First-principles data

At the r²SCAN level, intermetallic Co₂CuGa₃ [P4/mmm, No. 123] shows a Co 3d partial density of states at the Fermi level per eV per Co atom of 0.53, a Cu 3d partial density of states at the Fermi level per eV per Cu atom of 0.071, a Ga 4s partial density of states at the Fermi level per eV per Ga atom of 0.031 and a Ga 4p partial density of states at the Fermi level per eV per Ga atom of 0.15.

According to r²SCAN, B2 AuZn has a formation energy of -0.22 eV atom⁻¹. In experiments on it, the formation enthalpy is -46.1 kJ/mol (298 K).